trigonal BaTeWO$_{6}$ (P3) by WC => computed minimum direct band gap 3.141 eV
tetragonal intermetallic Ti$_{5}$Co$_{3}$ (P4/mmm), at 6 GPa by DFT (r2SCAN) => D(E) averaged from about 0.2 eV below to about 0.2 eV above E$_{F}$ 0.683 states/eV per atom, spin polarisation near the Fermi level 19.38 %, maximum atom-resolved spin moment 1.251 Bohr magnetons
monoclinic tantalum palladium telluride TaPdTe$_{4}$ (Cm), -1% biaxial strain in the (100) plane by r²SCAN+rVV10 => length of lattice vector a 14.21 angstrom, cell parameter along the b axis 3.780 angstrom, unit-cell edge length c 6.423 angstrom, mass per unit volume 8.336 g/cm3, average nearest-neighbour interatomic distance 2.706 angstrom, minimum first-shell distance around Pd 2.718 angstrom
cubic intermetallic AgPdSn (F$\bar{4}$3m) by rSCAN => V/N 20.6 Å³/atom
orthorhombic intermetallic Ni$_{6}$Al$_{5}$Ga (Cmmm) by MACE-MPA-0 (machine-learned potential) (remark: without LO-TO splitting) => maximum zone-center phonon frequency (no LO-TO splitting) 343 1/cm
orthorhombic ordered Sn$_{0.5}$Si$_{3.5}$C (Imm2) by AM05 (remark: doubtful: it includes the strain energy of another functional's geometry) => formation energy 0.20 eV atom⁻¹
tetragonal ordered Sr$_{0.8}$Ca$_{0.2}$O (I4/m) by PBEsol+D3 => computed band gap E$_{g}$ 3.20 eV
cubic zirconium tin nitride Zr$_{5}$SnN$_{8}$ (F$\bar{4}$3m) by MVS => computed band gap E$_{g}$ 1.69 eV